Calculated properties

crystal, case, functional, remark, "rms width of the whole ESR spectrum from In, Ga and H hyperfine coupling [mT]", "square root of the second central moment of the full EPR spectrum due to In, Ga and H hyperfine interactions without the nucleus contributing most [mT]", spin participation ratio (as a fraction of a cell of about 170 atoms)
low-density amorphous InGaZnO₄ (4.75 g/cm³), "O vacancy holding one H (charge 0; as H on metal; the missing O was bonded to 2 In and 1 Zn; nearest metals In at 2.1 Å, Zn at 2.2 Å, In at 2.4 Å, Ga at 3.1 Å and Ga at 3.8 Å)", DFT-r2SCAN, not checked against measurements; a learned potential made the glass; it may ionize in a larger cell; this form is never the stable one in HSE06, 705.6, 43.0, 0.024